crystal & system & functional & remark & result \\
\hline
(Sr, Sn) co-doped layered hexagonal GaN with 4.17% Sr and 4.17% Sn on the cation sites, layers held flat & stress-free, one quasi-random Ga44Sr2Sn2N48 cell & r²SCAN+rVV10 & - & CN_eff(N) 3.4; mean bond length around N 1.954 Å \\
aqueous cleavage of the Si-P bond of SiH2(OH)-PH2 (a cluster model of phosphorus-doped silicon) by HF with H3O⁺ & 3 further explicit waters, etchant at 1 mol/L, its parts already together, associative path & LC-ωPBE-D3(BJ)/SMD//B3LYP-D4 & this method missed its lab check; no saddle was found, so a constrained structure stands in for it; in ωB97M-V/SMD it lies below a neighboring minimum, so is no barrier from that side & free energy of the Si–O bond-forming transition state TS3 relative to the isolated reactants at 25 °C 2.6 kJ mol⁻¹ \\
Pt(111) clean surface & reaction Et* → CH2=CH2* + H* (ligand's decomposition on a metal; following C2H6 → Et* + H), 1.07 nm² cell & r²SCAN+rVV10 & not checked against measurements; its electronic state is in doubt & reaction energy -0.32 eV \\
O overlayer of adatoms on Al-terminated NiAl(100) & 1.0 nm² cell & rev-vdW-DF2 & not checked against measurements; the surface itself rearranges & ΔE$_f$ per adsorbate at 12.1 nm^-2 vs. O$_2$(g), mean -4.48 eV \\
amorphous indium gallium zinc oxide with an atomic ratio of In:Ga:Zn = 10:1:1 & In atom (with a share of the trapped electrons; neighbours O at 2.09, 2.12, 2.12 and 2.20 Å; nearest metal Ga at 2.81 Å; 2.05 Å from the defect) at an O vacancy with one H 2.5 Å away (charge -1; as H on metal; the missing O was bonded to 3 In and 1 Ga; the metals nearest to the vacant site are Ga at 1.6 Å, In at 2.1 Å, In at 2.2 Å, In at 2.4 Å and In at 3.6 Å) & r²SCAN ΔSCF & not checked against measurements; a learned potential made the glass; the structure isn't a minimum in HSE06; metals trap two of the electrons, and in HSE06 such forms are almost never as stable as charge +1; without the cell's charged background, about 0.2 eV higher per unit of positive charge & core-electron binding energy shift ΔCEBE of In 3d from the In mean in the defect-free film -0.16 eV \\
α-Ga$_2$O$_3$ & Cl$_{O}$ defect, charge +1, no free-carrier scattering, 1e20 defects/cm³, averaged over directions & HSE06 (partly with r²SCAN force constants) + T-matrix and Boltzmann transport & the same calculation in r2SCAN missed its lab check on dopants that give free carriers; the defect's scattering is probably a little low & κ$_{lat}$ at room temperature with the defect modeled as a pure force-constant perturbation 13.4 W/m-K \\
bare MgO(100) & W atom (in F5W; bonded to 5 F, and to 2 O of the surface) of the adsorbed product of the step WF6 → WF5* + F*, coverage 0.71 per nm² & HSE06 ΔSCF on r²SCAN+rVV10 geometries & not checked against measurements; the product may have lower forms; less sure, as electrons probably drifted into a level that the hole pulls down; less sure for a transition metal in a compound & W 4f7/2 binding energy shift relative to W bonded to 6 F in gas-phase WF$_6$ -5.14 eV \\
interstitial oxygen near the 4H-SiC(1$\bar{1}$00)/SiO$_2$ interface & 0.0 Å into the 4H-SiC from interface 2, bonded to 2 Si at charge +1, bonded to 2 Si at charge -2 & HSE06 & one site in one model; the defect moves or rebonds away from this site & integrated spin density in charge state +1 1 μB; nearest-neighbor distance of the O atom, to Si, charge state +1 1.618 Å; intrinsic atomic orbital (IAO) partial charge of O in charge state +1 -0.89 e; Hirshfeld spin moment of the C atom carrying the most spin, charge state +1 0.21 μB \\